When GaScZnO<sub>4</sub> (space group #160) is calculated with r²SCAN+rVV10, the density ρ is 5.18 g/cm^3, the ΔE vs. competing phases is 38 meV atom⁻¹ and the cohesive energy per atom is 5.54 eV atom⁻¹.
When Al<sub>2</sub>Y<sub>3</sub>Li (space group #164) is calculated with r2SCAN, the density ρ is 3.74 g/cm^3, the ΔE vs. competing phases is 2 meV atom⁻¹, the cohesive energy per atom is 3.87 eV atom⁻¹ and the DOS(E<sub>F</sub>) is 0.72 per eV per atom.